DFT results

SrPd2Bi2 (P4/nmm), (101) surface, ending in PdBi over PdBi and Sr by r2SCAN+rVV10 => surface energy 0.94 J/m2
orthorhombic Ga2PdDy (010) (Cmcm, #63), Dy-terminated, with 2 Ga beneath by r2SCAN => surface energy 1.24 J/m2
spinel Rh2CdO4 (111), terminated by half a plane of Rh, with Cd beneath by r2SCAN => surface energy 1.77 J/m2
nordenskiöldine (CaSnB2O6), (0001) facet, terminated by half a plane of Ca, with BO3 beneath by r2SCAN => surface energy 1.16 J/m2
tetragonal SnIn2ZnAs4 (001) (I-42m, #121), terminated by half a plane of In, with 2 As beneath by r2SCAN+rVV10 => surface energy 0.94 J/m2
triclinic C10H4O4Pb (001) (P-1, #2), terminated by Pb (out of PbO), with O (out of HO), H (out of HO), O (out of PbO) and C beneath by r2SCAN+rVV10 => surface energy 0.24 J/m2
trigonal Ge2Sb2Se5 (0001) (P-3m1, #164), Se-terminated, with Sb beneath by r2SCAN+rVV10 => surface energy 0.16 J/m2
rhombohedral VCu3Te3S (11-20) (R3m, #160), terminated by Te (out of CuTe), with Cu (out of CuTe) and CuVTeS beneath by r2SCAN => surface energy 0.59 J/m2
monoclinic Be2MgS3 (010) (Cc, #9), MgBeS-terminated, with S beneath by r2SCAN => surface energy 0.65 J/m2
Ba2Zn2Bi2O (P63/mmc), (10-11) surface, ending in half a plane of Ba over Bi by r2SCAN+rVV10 => surface energy 0.97 J/m2
FeSbO4 (Cmmm), (131) surface, ending in O over O and FeSb by r2SCAN+U => surface energy 1.40 J/m2
HIO3 (P212121), (001) surface, ending in O over I by r2SCAN+rVV10 => surface energy 0.53 J/m2
tetragonal Mg4BaSi3 (001) (P4/mmm, #123), terminated by half a plane of Ba, with Si beneath by r2SCAN => surface energy 1.09 J/m2
hexagonal K2Cs (10-11) (P6_3/mmc, #194), terminated by half a plane of K, with 2 K beneath by r2SCAN => surface energy 0.11 J/m2
Sc2Te5O13 (P-1), (021) surface, ending in 2 O over Sc2Te3O7 by r2SCAN+rVV10 => surface energy 0.82 J/m2
FeCl2·2H2O (C2/m), (110) surface, ending in H over ClO by r2SCAN+U+rVV10 => surface energy 0.23 J/m2